First-principles data

Within r²SCAN, the (201) surface of Hf8N5 (space group P-4m2) is found to have a surface energy of 2.2 J/m^2.
Within r²SCAN, the (1-10) surface of SrLa3Cr2Ru2O12 (space group P1) is found to have a surface energy of 1.5 J/m^2.
Within r²SCAN+rVV10, the Ba<sub>2</sub>RuGe<sub>3</sub> (10-10) surface (space group P-62m, No. 189) is found to have a surface energy of 0.7 J/m^2.
the Heusler Ru<sub>2</sub>TiAl (110) surface was studied in r²SCAN, where its surface energy equals 2.5 J/m^2.
the TiTa<sub>5</sub>C<sub>2</sub>N (010) surface (space group Cm, No. 8) was studied in r²SCAN, where its surface energy equals 3.2 J/m^2.
the Li<sub>12</sub>OsMo<sub>5</sub>O<sub>24</sub> (101) surface (space group P1, No. 1) was studied in r²SCAN, where its surface energy equals 0.5 J/m^2.
Within r²SCAN, the (110) surface of Cu24Al7As (space group Pm-3m) is found to have a surface energy of 1.6 J/m^2.
Within r²SCAN, the CuInGaO<sub>4</sub> (10-1) surface (space group P2/m, No. 10) is found to have a surface energy of 1.1 J/m^2.